Calculated properties

Task: estimate the LC-ωPBE-D3(BJ)/SMD//B3LYP-D4 result for H$_3$PO$_4$-mediated Sc–N bond scission in the ScN model cluster ScCl$_2$(H$_2$O)-NHSc(OH)$_2$(H$_2$O) in water (explicit solvation by 3 further H2O, 1 mol dm⁻³ etchant, mechanism in which the metal first coordinates the new ligand) (remark: this method missed its lab check; no saddle was found, so a constrained structure stands in for it; includes the metal's uptake of water; the metal may hold too few waters; forms with a further bridge, which can be much lower, were left out).
Answer: Gibbs free energy change ΔG on going from the separated reactants to the second TS (Sc–N scission) at 25 °C -87.8 kJ/mol

Q: What does HSE give for a Cu–Ba defect pair ($\mathrm{Cu_{i}}$–$\mathrm{Ba_{Hf}}$) in baddeleyite-type hafnia (charge +1, spin 1, about C1 symmetry, nucleus: Cu with 4 O at 1.90 to 1.93 Å and 2 Hf at 2.55 to 2.56 Å, part of the defect and with the most spin) (remark: transition-metal guests' couplings missed their lab check; much of the isotropic part may be the PAW potential's error; the orbital term is left out, and may be large)?
A: The copper-63 isotropic hyperfine parameter is -189 MHz.

Q: What does PBEsol ΔSCF on r²SCAN+rVV10 geometries give for an F atom (bonded to Si of the surface; 2.0 Å below the adsorbate-free surface's top heavy atom) of reacted SF4 (split into F2S (with no bond to the surface) and 2 × F (on Si)) on Cl-covered Si(100)-p(2×1) with all dimers doubly occupied (one Cl per dimer Si) (surface coverage 0.85 nm⁻²) (remark: not checked against measurements; other products may be lower)?
A: The F 1s core-level shift vs. the mean of the 4 F atoms bonded to S in gas-phase SF$_4$ is -2.88 eV.

Q: What does r²SCAN give for an O atom (bonded to 1 Ga and 2 Zn; 2.91 Å from the defect) at an O vacancy (charge 0; the missing O was bonded to 2 Ga and 1 Zn; nearest metals Ga at 1.6 Å, Zn at 1.8 Å, Ga at 2.3 Å, Ga at 2.5 Å and Zn at 3.4 Å) in amorphous Ga-Zn mixed oxide with a molar Ga-to-Zn ratio of 2:1 (remark: such values missed their lab check; a learned potential made the glass; the sign means little, as η is near 1)?
A: The nuclear quadrupole coupling constant C_Q of ¹⁷O is 4.35 MHz and the EFG tensor asymmetry is 0.98.

Q: What does r²SCAN on HSE06 geometries give for a N–B defect pair ($\mathrm{N_{O}}$–$\mathrm{B_{Si}}$) in sinoite (disilicon dinitride oxide) (charge -1, spin 1/2, about C1 symmetry, nucleus: Si with 4 N at 1.69 to 1.75 Å, 1.69 Å from the atom with the most spin)?
A: The net spin within the atom's Voronoi cell is 0.011 electrons.

Q: What does HSE give for a Sn–Ag defect pair ($\mathrm{Sn_{Zn}}$–$\mathrm{Ag_{Zn}}$) in wurtzite zinc(II) oxide [No. 186] (charge +2, spin 1/2, about C1 symmetry, nucleus: Zn with 4 O at 1.96 to 1.98 Å, 3.44 Å from the atom with the most spin)?
A: The ⁶⁷Zn electric quadrupole coupling e²qQ/h is 2.90 MHz, the asymmetry parameter of the electric-field-gradient (EFG) tensor is 0.74, the net spin within the atom's Voronoi cell is 0.002 electrons, the net s-electron spin within the atom's projector augmented-wave sphere is -0.001 electrons, the p-orbital spin population in the atom's PAW sphere is -0.001 electrons and the integrated d spin density inside the atomic PAW sphere is 0.005 electrons.

Task: estimate the r²SCAN on HSE06 geometries result for an O–Y defect pair ($\mathrm{O_{i}}$–$\mathrm{Y_{Al}}$) in alpha-aluminum oxide (charge +2, spin 1, about C1 symmetry, nucleus: O with 1 O at 1.38 Å, 1 Al at 1.81 Å and 1 Y at 2.37 Å, part of the defect, 3.97 Å from the atom with the most spin) (remark: in a test radical the isotropic part was over 25% off the all-electron value).
Answer: ¹⁷O Fermi contact term -61.8 MHz and axial component of the ¹⁷O hyperfine tensor, (A∥ − A$_{iso}$)/2 -25.9 MHz

Task: estimate the r²SCAN+rVV10 result for the band of the O-H stretch of hydrogen-bonded OH bonded to Si (one mode per cell) at the reacting site after the step O-Ru(C5H5)* + HCOOH → O-Ru(O2CH)* + CpH (earlier: RuCp2 binds at O-H and loses Cp as CpH) on α-cristobalite SiO$_2$(101) surface with 4.9 single silanol groups per nm² (supercell cross-section 1.6 nm²) (remark: such values missed their lab check in r2SCAN+rVV10; the product may have lower forms).
Answer: ω$_{harm}$ 3470 cm-1 and ω$_{harm}$ (D in place of H) 2531 cm-1

Q: What does PBEsol on HSE06 geometries give for Ir at the Ga position in beta-gallium(III) oxide (charge +1, spin 1/2, on the Ga site with 6 O at a mean 2.00 Å, about Cs symmetry, nucleus: O with 3 Ga at 1.91 to 2.14 Å and 1 Ir at 1.99 Å, 1.99 Å from the atom with the most spin)?
A: The ¹⁷O Fermi contact term is -0.95 MHz, the axial component of the ¹⁷O hyperfine tensor, (A∥ − A$_{iso}$)/2 is -5.32 MHz, the ¹⁷O quadrupolar coupling constant C$_Q$ is 3.36 MHz and the net spin within the atom's Voronoi cell is 0.034 electrons.

Task: estimate the r²SCAN result for manganese at the coincidence-lattice interface between Ru(0001) and the O-terminated (0001) face of α-quartz SiO$_2$ (one impurity atom per 0.82 nm², near-coincidence match of 13:4 surface cells, in-plane rotation 13.9°, misfit accommodated by straining SiO$_2$ -0.9% and -0.9%) (remark: not checked against measurements; an idealized interface, with no sites tried inside the SiO2).
Answer: segregation energy at the most stable site, relative to a substitutional site in bulk Ru (negative = favorable segregation) -1.80 eV

Task: estimate the PBEsol ΔSCF on r²SCAN+rVV10 geometries result for an N atom (bonded to 3 Si, and to Si of the surface) of intact adsorbed trisilylamine on bare Si$_{0.5}$Ge$_{0.5}$(100) slab with surface dimers buckled in a p(2 × 2) pattern (surface coverage 0.82 nm⁻²) (remark: not checked against measurements; one random arrangement of the alloy; at best metastable, as a reacted form is lower).
Answer: N 1s binding energy shift relative to N bonded to 3 Si in gas-phase SiH$_3$(NSi$_2$H$_6$) 0.09 eV

Task: estimate the r²SCAN+rVV10//rev-vdW-DF2 result for the dissociation of adsorbed SiH$_3$Cl into adsorbed SiH$_2$Cl and H on the F-covered, Si-terminated NbSi$_2$(10$\bar{1}$2) surface (16.3 F nm⁻²) (cell cross-section 1.53 nm^2) (remark: the same calculation in rev-vdW-DF2 missed its lab check on clean surfaces' barriers; the layer has a lower arrangement that the search missed; the surface itself rearranges; the layer rearranges into a lower form than its reference; may include a further rebuilding of the surface; only an estimate, as no saddle converged).
Answer: apparent activation energy relative to the gas-phase reactant 0.89 eV and coverage-induced shift of the transition-state energy from its clean-surface value, both relative to the gas phase 1.90 eV

Q: What does r²SCAN ΔSCF on r²SCAN+rVV10 geometries give for a C atom (bonded to O and Mo; one of 3 alike) of intact adsorbed Mo(CO)6 on clean C54 TiSi$_2$(001) surface (surface coverage 0.64 nm⁻²) (remark: its lab check passed, but had no case like this; the thin slab distorts; the surface is metastable, as it has a lower form; at best metastable, as a reacted form is lower)?
A: The C 1s BE (vs. E$_F$, one-point calibration to experiment) is 286.08 eV.

Task: estimate the r²SCAN+rVV10 result for bare Ag(100) following oxygen adsorption, 24.1 × 10¹⁴ cm⁻² O added (1.33 nm^2 surface supercell) (remark: a rebuilt layer, which a real surface needn't reach; the slab may be too thin).
Answer: number of back bonds broken in the simulation cell 116

Q: What does r²SCAN give for Pd at the Al position in wurtzite aluminum nitride (overall spin moment 1 μB when the defect charge is +2, 2 μB when it is +1) (remark: one charge would lose its carrier to a band; such values missed their lab check)?
A: The relaxation energy in charge state +2, from the equilibrium geometry of charge state +1 is 0.44 eV, the HR factor, q = +2, starting at the q = +1 geometry is 7.0, the ħΩ (charge +2, +2/+1 configuration coordinate) is 46 meV, the relaxation energy in charge state +1, from the equilibrium geometry of charge state +2 is 0.51 eV, the HR factor, q = +1, starting at the q = +2 geometry is 7.8 and the ħΩ (charge +1, +2/+1 configuration coordinate) is 51 meV.

Q: What does r²SCAN with semicore states give for an O atom (bonded to 1 In and 2 Ga at 1.84 to 2.20 Å) in amorphous In-Ga mixed oxide with a molar In-to-Ga ratio of 1:5 (defect-free quenched configuration #5) (remark: such values missed their lab check; a learned potential made the glass)?
A: The nuclear quadrupole coupling constant C_Q of ¹⁷O is 6.32 MHz.